Task: estimate the DFT (r2SCAN) result for gold diffusing interstitially in Si₂N₂O [Cmc2₁] (path: the lowest for long-range travel along one line, charge +1) (remark: not checked against measurements).
Answer: lowest eigenvalue of the saddle-point elastic dipole tensor relative to the orientation-averaged ground state (positive for lattice expansion) 0.3 eV, middle principal value of the elastic dipole difference between the transition state and the orientational average of the ground state, positive for expansion 3.5 eV and highest principal value of the activation elastic dipole tensor (saddle point minus orientation-averaged ground state, positive for expansion) 8.8 eV

Task: estimate the DFT (PBEsol) result for vacancy-assisted diffusion of substitutional nitrogen on arsenic sites in AlAs (path: the lowest for long-range travel, charge -1) (remark: not checked against measurements).
Answer: lowest eigenvalue of the saddle-point elastic dipole tensor relative to the orientation-averaged ground state (positive for lattice expansion) -10.7 eV, middle principal value of the elastic dipole difference between the transition state and the orientational average of the ground state, positive for expansion -1.6 eV and highest principal value of the activation elastic dipole tensor (saddle point minus orientation-averaged ground state, positive for expansion) 11.5 eV

Q: What does RPBE give for vacancy-assisted diffusion of substitutional manganese on tungsten sites in W (path: the lowest for long-range travel) (remark: the same calculation in PBEsol missed its lab check)?
A: The lowest eigenvalue of the saddle-point elastic dipole tensor relative to the orientation-averaged ground state (positive for lattice expansion) is -6.0 eV, the middle principal value of the elastic dipole difference between the transition state and the orientational average of the ground state, positive for expansion is 1.9 eV and the highest principal value of the activation elastic dipole tensor (saddle point minus orientation-averaged ground state, positive for expansion) is 2.2 eV.

Q: What does DFT (PBEsol) give for nitrogen diffusing interstitially in rock-salt TaC [Fm-3m] (path: the lowest for long-range travel) (remark: not checked against measurements)?
A: The lowest eigenvalue of the saddle-point elastic dipole tensor relative to the orientation-averaged ground state (positive for lattice expansion) is -6.6 eV, the middle principal value of the elastic dipole difference between the transition state and the orientational average of the ground state, positive for expansion is -0.3 eV and the highest principal value of the activation elastic dipole tensor (saddle point minus orientation-averaged ground state, positive for expansion) is -0.3 eV.

Task: estimate the DFT (r2SCAN) result for vacancy-assisted diffusion of substitutional tellurium on silicon sites in 3C-SiC (path: the lowest for long-range travel, charge +1) (remark: a rival form or path lies close; not checked against measurements).
Answer: lowest eigenvalue of the saddle-point elastic dipole tensor relative to the orientation-averaged ground state (positive for lattice expansion) 5.5 eV, middle principal value of the elastic dipole difference between the transition state and the orientational average of the ground state, positive for expansion 20.8 eV and highest principal value of the activation elastic dipole tensor (saddle point minus orientation-averaged ground state, positive for expansion) 27.2 eV

Q: What does DFT (PBEsol) give for Sb migration by the interstitial mechanism in wurtzite BeO [P63mc] (path: the lowest for long-range travel within one plane, charge -1) (remark: a rival form or path lies close; not checked against measurements)?
A: The lowest eigenvalue of the saddle-point elastic dipole tensor relative to the orientation-averaged ground state (positive for lattice expansion) is -12.2 eV, the middle principal value of the elastic dipole difference between the transition state and the orientational average of the ground state, positive for expansion is -5.1 eV and the highest principal value of the activation elastic dipole tensor (saddle point minus orientation-averaged ground state, positive for expansion) is 21.1 eV.

Task: estimate the hybrid DFT (HSE06) result for sulfur diffusing interstitially in anatase (TiO₂) (path: the lowest for long-range travel, charge +2) (remark: not checked against measurements).
Answer: lowest eigenvalue of the saddle-point elastic dipole tensor relative to the orientation-averaged ground state (positive for lattice expansion) -2.6 eV, middle principal value of the elastic dipole difference between the transition state and the orientational average of the ground state, positive for expansion 4.2 eV and highest principal value of the activation elastic dipole tensor (saddle point minus orientation-averaged ground state, positive for expansion) 7.7 eV

Q: What does DFT (PBEsol) give for Zn migration by the vacancy mechanism in cubic Y2O3 [Ia-3] (path: the lowest for long-range travel, on Y's site, paired with a vacancy of Y, charge -4) (remark: the pair may not be bound; a rival form or path lies close; not checked against measurements)?
A: The lowest eigenvalue of the saddle-point elastic dipole tensor relative to the orientation-averaged ground state (positive for lattice expansion) is -13.5 eV, the middle principal value of the elastic dipole difference between the transition state and the orientational average of the ground state, positive for expansion is -9.3 eV and the highest principal value of the activation elastic dipole tensor (saddle point minus orientation-averaged ground state, positive for expansion) is 2.5 eV.